Computed values

- Si(100)-(2×1), with one Cl on each dimer atom, I atom (bonded to Si of the surface) of reacted SiH2I2 (split into ClH2ISi (with Cl from the slab, with no bond to the surface) and I (on Si)), coverage 0.85 per nm²: r2SCAN+rVV10 (remark: other products may be lower) I–Si(surf) bond length 2.45 Å, height along the surface normal, measured from the adsorbate-free slab's topmost heavy atom 0.4 Å
- β-Si3N4(0001) with 6.0 NH2 and 6.0 NH per nm², I atom (bonded to Si; accepting an H bond from N) of intact adsorbed SiH2I2, coverage 0.67 per nm²: r2SCAN+rVV10 internuclear distance of the iodine-silicon bond 2.70 Å, d(H···A) of the H-bond accepted from N 2.88 Å, height along the surface normal, measured from the adsorbate-free slab's topmost heavy atom 3.3 Å
- pristine (0001) facet of α-phase Al2O3, I atom (bonded to Si) of intact adsorbed SiH2I2, coverage 0.73 per nm²: r2SCAN+rVV10 (remark: at best metastable, as a reacted form is lower) internuclear distance of the iodine-silicon bond 2.48 Å, height along the surface normal, measured from the adsorbate-free slab's topmost heavy atom 3.4 Å
- Ir(111) slab with a p(2×2) array of O adatoms in threefold fcc positions (¼ monolayer), I atom (in HISi; bonded to Si, and to Ir of the surface) of reacted SiH2I2 (split into HISi (on Ir and O), OH (with O from the slab, with no bond to the surface) and I (on Ir)), coverage 0.98 per nm²: r2SCAN+rVV10 (remark: other products may be lower) internuclear distance of the iodine-silicon bond 2.65 Å, I–Ir(surf) bond length 2.70 Å, height along the surface normal, measured from the adsorbate-free slab's topmost heavy atom 1.5 Å
- O-precovered Ru(0001) (0.25 ML, hcp sites, 2×2), I atom (in ISi; bonded to Si) of reacted SiI4 (split into ISi (on O and Ru) and 3 × I (on Ru)), coverage 0.99 per nm²: r2SCAN+rVV10 (remark: other products may be lower) internuclear distance of the iodine-silicon bond 2.48 Å, height along the surface normal, measured from the adsorbate-free slab's topmost heavy atom 3.2 Å